DFT results

amorphous In-Ga-Zn-O (In:Ga:Zn = 4:1:1), Zn atom (neighbours O at 1.87, 1.94, 1.98 and 2.01 Å; nearest metal In at 3.05 Å; 2.19 Å from the defect) at an O vacancy (charge +2; the missing O was bonded to 2 In, 1 Ga and 1 Zn; nearest metals Zn at 2.2 Å, Ga at 2.3 Å, In at 2.5 Å, In at 2.5 Å and Ga at 3.2 Å); r2SCAN ΔSCF (remark: not checked against measurements; a learned potential made the glass; includes a lasting rearrangement of the glass; without the cell's charged background, about 0.2 eV higher per unit of positive charge); EB(Zn 2p) − ⟨EB(Zn 2p, defect-free film)⟩ -0.08 eV
initially bare bixbyite In2O3(111), after adsorbing 6.8 HCl per nm², removal of one surface atom as InCl3(g), 1.78 nm² cell; RPBE//r2SCAN+rVV10 (remark: not checked against measurements; a rebuilt layer, which a real surface needn't reach; an upper bound); removal energy of the most easily removed site found, with surface species providing any ligands 0.79 eV
RuCl2(CO)3* → RuCl(CO)3* + Cl* on CsCl-type RuSi(110), Ru/Si termination, 6.2 CH3 per nm² precoverage, 0.97 nm² surface supercell; harmonic transition-state theory on optB88-vdW//rev-vdW-DF2 (remark: the same calculation in rev-vdW-DF2 missed its lab check on clean surfaces' barriers; the surface itself rearranges; the layer rearranges into a higher form than its reference, and a lower one may exist; an adsorbed state may be short-lived; the barrier may be too high, as the path starts above the reactants' lowest state; the saddle has no imaginary mode on a rigid slab; may be too fast, as any rise to the separated fragments isn't counted); log10(k1/s⁻¹), forward step, T = 200 °C 2.1; log10(k1/s⁻¹), forward step, T = 300 °C 3.9; log10(k1/s⁻¹), forward step, T = 400 °C 5.2
hydroxylated (101) face of α-cristobalite SiO2 with 4.9 OH nm⁻² present as single silanols, band of the Si-O stretch of OH bonded to Si (mixed with the bend of OH bonded to Si; motion of the slab's own bonds; 5 modes per cell) at the reacting site before the step O-H* + Hf(NEt2)4 → O-Hf(NEt2)3* + HNEt2, 1.6 nm² supercell; DFT-PBEsol (remark: not checked against measurements; rough, from few k-points); in-plane IR intensity per cell (x + y) 610 km/mol
a-In-Ga-O (cation ratio In:Ga = 1:5), Ga atom (bonded to 4 O; to 5 O without the defect; 2.20 Å from the defect) at an O vacancy holding one H (charge +1; as H on metal; the missing O was bonded to 4 Ga; nearest metals Ga at 1.9 Å, Ga at 2.2 Å, Ga at 2.3 Å, Ga at 2.5 Å and Ga at 3.3 Å); DFT-r2SCAN (remark: not checked against measurements; a learned potential made the glass; without the cell's charged background, about 0.2 eV higher per unit of positive charge; with the core hole its sign may differ); initial-state Ga 1s core-level shift (CLS) from the mean Ga binding energy in the defect-free film 0.21 eV; initial-state contribution to the Ga 1s binding energy shift, referenced to the same atom with no defect present 0.53 eV
beta-Si3N4, interstitial iron atom (Fe_i), neutral charge state, spin moment 2 μB, orientationally averaged; r2SCAN + T-matrix and Boltzmann transport (remark: this method missed its lab check; leaves out scattering by the defect's spin or reorientation; may not be converged in the phonon mesh; this method makes the pure crystal's conductivity far too high; rough, as an atom is too loosely held to be harmonic); lattice contribution to the thermal conductivity at 300 K with 1 × 10¹⁷ defects per cm³ 204 W/(m·K); κph (T = 300 K, n_def = 1 × 10¹⁸ cm⁻³) 199 W/(m·K); lattice thermal conductivity at 300 K for a defect concentration of 1 × 10¹⁹ cm⁻³ 182 W/(m·K); lattice thermal conductivity (LTC) with 1 × 10^20 defects/cm^3 at T = 300 K 124 W/(m·K); lattice thermal conductivity κL (300 K, 1e21 defects/cm³) 43.6 W/(m·K)
IrCl3 adsorbed on Si-terminated IrSi(011) (axes b < a < c) precovered with 7.6 Cl per nm², 1.57 nm² cell; rev-vdW-DF2 (remark: this method missed its lab check on clean surfaces; the layer rearranges into a higher form than its reference, and a lower one may exist; an adsorbed state may be short-lived; a bond is so stretched that an adsorbate may be little more than its pieces; it may split as it lands); adsorption energy relative to that on the clean surface (positive = destabilized) 2.07 eV
outward diffusion of H at the N-terminated ε-TaN(10-11) surface, subsurface (up to 2.15 Å deep) → surface, most stable site of each, for the weakest-bound H at 9.5 atoms/nm² (8/cell), others still adsorbed; r2SCAN+rVV10 on rescaled rev-vdW-DF2 geometries (remark: not checked against measurements; the highest saddle may be that of a move along the surface; the saddle leads to a state with another adatom moved; not the effective barrier, as the route passes a lower minimum that would trap the atom); transition-state energy relative to the initial state, excluding zero-point energy 1.38 eV
cubic PtAl2 (No. 225), I_i diffusion, host Pt pushed off its site and replaced by I in the relaxed initial state; RPBE on rescaled r2SCAN geometries (remark: not checked against measurements; the lowest interstitial has a host atom off its site, which may take a high barrier to reach; in the undisturbed crystal it would dissolve less, bind to vacancies much more strongly and perhaps move faster); activation barrier for 3D migration neglecting zero-point vibrational energy 2.26 eV; energy barrier to diffusion in 3D with zero-point vibrational energy from r2SCAN 2.26 eV
β-ZrF4(100) with one added ZrF4 unit, reaction Zr(NMe2)3* + F* → ZrF(NMe2)3(g) at the added Zr atom (originally bonded to 6 F), 1.54 nm² cell; RPBE//r2SCAN+rVV10 (remark: not checked against measurements); desorption energy of the etching product 0.05 eV
hexagonal La2O3 (P-3m1), Si on La's site next to interstitial H, charge -2, C1 symmetry, local vibrational mode: the highest of 5; DFT-r2SCAN (remark: the structure may be metastable in r2SCAN); fractional contribution of the defect's hydrogen atom to the kinetic energy of the mode 0.97; polar angle θ of the displacement relative to c (defect H) 88 °
gas-phase formation of WO(CH3O)2Cl2 and HCl from WO(CH3O)Cl3 and CH3OH by protonolysis; ωB97X-D3(BJ); W-O bond length in the first product (bond formed by the reaction) 1.85 Å; BO_Mayer(W–O) of the new bond in product 1 1.18; net atomic charge of W in the first product by Hirshfeld partitioning 0.77 e; r(H–Cl) for the bond formed in the second product 1.28 Å; Mayer bond order of the new H-Cl bond in the second product 0.99